{"formula": "AgCu₃ (001) surface", "sg": "Imma", "case": "14.8 Å film", "xc": "DFT-r2SCAN", "remark": "doubtful", "electronic DOS in a window of about ±0.2 eV centered on the Fermi energy [states/eV per atom]": 0.286}
{"formula": "BaRhIn2", "case": "(001) film, about 8 Å thick, with Mg for the outermost In", "xc": "DFT-r2SCAN", "electronic DOS in a window of about ±0.2 eV centered on the Fermi energy [states/eV per atom]": 0.530}
{"formula": "Y₂Co₂Ga (100) surface", "sg": "Cmmm", "case": "5.6 Å film", "xc": "DFT-r2SCAN", "electronic DOS in a window of about ±0.2 eV centered on the Fermi energy [states/eV per atom]": 0.565, "spin polarization P close to the Fermi level [%]": -16.47, "largest local spin magnetic moment μ_spin [Bohr magnetons]": 1.761}
{"formula": "Ta₄CN₃ (11-20) surface", "sg": "P-6m2", "case": "5.9 Å film", "xc": "DFT-r2SCAN", "remark": "doubtful", "electronic DOS in a window of about ±0.2 eV centered on the Fermi energy [states/eV per atom]": 0.500}